First-principles data

With AM05, we obtain for ordered K0.5Rb0.5AgO2 (Amm2) a ΔEf of -0.71 eV/atom.

Calculations on CaPtZn2 (R3m) with DFT (r2SCAN) yield a ΔEf of -0.61 eV/atom.

With DFT (r2SCAN), we obtain for ordered Zr0.5Ti0.5NbMn4 (P3m1) (remark: doubtful: the cells may be in different spin or electronic states, so their differences needn't come from the stated change) a ΔEf of 0.10 eV/atom.

Calculations on Hf2ZrNi (Pnma) with BEEF-vdW (remark: doubtful: it includes the strain energy of another functional's geometry) yield a ΔEf of -0.22 eV/atom.